First-principles data

With VASP (PBEsol with hybrid band edges), we obtain for WS$_{2}$–MoS$_{2}$ alloy (40% MoS$_{2}$) doped with Nb to 10^20.55 cm⁻³, grown at 800 °C, anion share 0.85 and a hydrogen partial pressure of 10^−2 bar, with a post-growth anneal at 500 °C (remark: hydrogen from H2 or its compound with the anion, whichever gives it the lower chemical potential) a log₁₀ of the hole density in cm⁻³ of 20.55, a log10 dopant solubility [cm^-3] of 20.42 and a chemical-potential supersaturation of 0.175 eV.